Calculated properties

We ran DFT (PBEsol) on a (010)-oriented Fe2 Hf1 Si2 surface (space group Pbcm) (3.5 Å slab) and found that its surface energy γ is 2.6 J/m^2.
We ran r2SCAN meta-GGA on a (001)-oriented Pt2 Ta1 surface (space group I4/mmm) (4.2 Å slab) and found that its surface energy γ is 2.5 J/m^2.
We ran PET-MAD-S 1.6 (machine-learned potential) on a (100)-oriented Pd8 Sb1 Se2 surface (space group C2/m) (13.9 Å slab) and found that its surface energy γ is 0.7 J/m^2.
We ran r²SCAN+D4 on the (0001) surface of Ag2Al3 (space group R-3m) (10.8 Å film) (remark: doubtful: it includes the strain energy of another functional's geometry) and found that its surface energy γ is 1.3 J/m^2.
We ran r²SCAN+SOC on a (001)-oriented Y1 Zn6 Zr5 surface (space group Immm) (21.2 Å slab) (remark: doubtful: it includes the strain energy of another functional's geometry) and found that its surface energy γ is 1.8 J/m^2.
When the (110) surface of CaMgCu (space group P21/c) (8.3 Å film) is calculated with DFT (PBEsol), the surface energy γ is 0.9 J/m^2.
When the (10-10) surface of ScZr3Ru4 (space group R-3m) (3.9 Å film) is calculated with HSE06 hybrid DFT (remark: doubtful: it includes the strain energy of another functional's geometry), the surface energy γ is 2.6 J/m^2.
When a (100)-oriented Ag1 Ga1 S4 Zn2 surface (space group I-42m) (5.5 Å slab) is calculated with DFT (PBEsol), the surface energy γ is 0.7 J/m^2.